First-principles data

underdense amorphous InGaZnO4 of density 4.75 g/cm³, O atom (bonded to 3 In and 1 Zn; 2.59 Å from the defect) at interstitial H (charge -1; as H on metal; nearest metals In at 1.8 Å, Ga at 2.8 Å, In at 3.1 Å, In at 3.1 Å and Zn at 3.2 Å) | LAK on r2SCAN geometries (remark: such values missed their lab check; a learned potential made the glass; usually not the lowest form at this charge) | ¹⁷O QCC (C_Q): 3.51 MHz